{"formula": "α-cristobalite SiO2(101) terminated by 4.9 non-geminal single silanol groups per nm²", "case": "reaction O-GaEt2* + H2O → O-GaEt(OH)* + C2H6 (co-reactant's ligand exchange; following O-H* + GaEt3 → O-GaEt2* + C2H6; the grafted Ga is bonded to one O and one OH of the surface), 1.63 nm² slab cell", "xc": "rev-vdW-DF2//r²SCAN+rVV10", "remark": "r2SCAN+rVV10 missed its lab check on barriers", "energy barrier measured from the adsorbed state [eV]": 1.10, "apparent barrier referenced to separated reactants [eV]": 0.31, "activation energy of the reverse reaction starting from the adsorbed products [eV]": 1.13}
{"formula": "Si(111), with one H on each top Si atom", "case": "etch step H2O2(g) → H2O (near the surface, with no covalent bond to it) + O (on its neighbour Si and the site's own Si), with the surface's Si-Si (the named bond) parted (the first reaction of H2O2 near the Si-Si back bond of (*Si)2SiF2; once the site has reacted with 1 HF), 1.15 nm² cell", "xc": "rev-vdW-DF2//r²SCAN+rVV10", "remark": "r2SCAN+rVV10 missed its lab check on barriers; another bond may react more easily", "energy barrier from the adsorbed state [eV]": 0.27, "energy of the TS referenced to the separated reactants [eV]": -0.01, "activation barrier in the reverse direction [eV]": 4.96, "effective barrier, defined as the largest rise from any state to a later state [eV]": 0.27}